| Formula | Symmetry | Case | Functional | Remark | Result |
|---|---|---|---|---|---|
| (110)-oriented Ir₄Co surface | I4/m, no. 87 | d_slab = 12.6 Å | HSE12s | - | computed band gap 0.00 eV |
| FeCo8Ni3 | P-31m | (10-10) surface, 7.4 Å film | r²SCAN | - | density of states within about 0.2 eV of the Fermi level 0.893 states/eV per atom; spin polarisation near the Fermi level -60.51 %; largest spin moment on one atom 2.864 μB |
| PtCu6 | I4/mmm | neutral C interstitial, 35-atom cell | r2SCAN+SOC | - | density of states within about 0.4 eV of the Fermi level 0.290 states/eV per atom |
| Y₂AuIn₈ | Cmmm, no. 65 | neutral yttrium-on-indium antisite (YIn) (site 3 of 3), vs. pure elements, 33 atoms/cell | HSE06 | doubtful: it includes the strain energy of another functional's geometry | formation energy -0.39 eV |
| HfSnS2Te2 | P3m1 | - | r2SCAN+D3(BJ) | - | density of states within about 0.4 eV of the Fermi level 0.180 states/eV per atom |
| Ti₄HfGe₃ | I4/mcm, no. 140 | - | r²SCAN | - | density 7.341 g/cm³; mean distance to the nearest neighbour 2.627 Å; lattice constant a 10.10 Å; lattice constant c 5.216 Å; mean distance from Hf to its 6 nearest neighbours 2.685 Å |
| W₃MoCrN₅ | P3m1, no. 156 | tantalum-for-tungsten substitution (TaW) (site 2 of 3), site fraction 1/12 | r²SCAN | - | substitution energy -2.40 eV |
| (001)-oriented Nb₅In₂ surface | C2/m, no. 12 | d_slab = 14.7 Å | GGA-PBEsol | - | surface energy 2.22 J/m2 |
| (101̄0)-oriented Y₃RhIn₂Al₃ surface | P6̄2m, no. 189 | d_slab = 18.5 Å | r²SCAN | - | surface energy 1.23 J/m2 |
| Ni₇Cu₅ | Pmm2, no. 25 | platinum-for-nickel substitution (PtNi) (site 3 of 5), site fraction 1/21 | r²SCAN | - | lattice constant a 2.496 Å; lattice constant b 7.514 Å; lattice constant c 7.056 Å; mean distance from the doped site to its 12 nearest neighbours 2.549 Å; change in volume per atom 1.527 % |
| Mg8SiGe3 | Pm-3m | - | r²SCAN | - | bulk modulus 57 GPa |
| Ta₂Ru₃ | I4/mmm, no. 139 | neutral tantalum vacancy (VTa), calculated in a cell of 25 atoms | revTPSS | doubtful: the average over energy may be far from the value at the Fermi level itself, and can even change the other way | density of states within about 0.4 eV of the Fermi level 0.706 states/eV per atom |
| SrY₂F₈ | P4/mmm, no. 123 | sulfur-for-fluorine substitution (SF), site fraction 1/24 | GGA-PBEsol | - | substitution energy 5.86 eV |
| (100)-oriented ScCo₄Sn₂Ge₄ surface | I4̄2m, no. 121 | d_slab = 9.7 Å | r²SCAN | - | work function 4.60 eV |
| Pt₃Cu₅ | Cmmm, no. 65 | cadmium-for-copper substitution (CdCu) (site 1 of 3), site fraction 1/20 | r2SCAN+SOC | doubtful: it includes the strain energy of another functional's geometry | substitution energy -0.18 eV |
| Ru₅CuAl₆ | C2/m, no. 12 | - | HSE06 | - | density of states within about 0.4 eV of the Fermi level 0.277 states/eV per atom |